First-principles data

tetragonal VNi9Ga2 (P4/mmm, tetragonal) by r2SCAN => CIELAB lightness L* 86, colour parameter a* -1, CIELAB b* 3, CIELAB chroma C* 3